Calculated properties

With PBEsol+SOC, we obtain for Nb substituting for Si in CdI2-type SiS2 (P-3m1) (6.25% Nb) a total magnetization of the cell of 0.985 Bohr magnetons, a maximum atom-resolved spin moment of 0.473 Bohr magnetons and a magnitude of the largest atomic orbital magnetic moment of 0.019 Bohr magnetons.
With hybrid DFT (HSE06), we obtain for a lead dopant on an indium site in tetragonal ZnInAlTe₄ (I4̄, no. 82) (substitution level 1/8) (remark: doubtful) a total magnetization of the cell of 1 Bohr magnetons.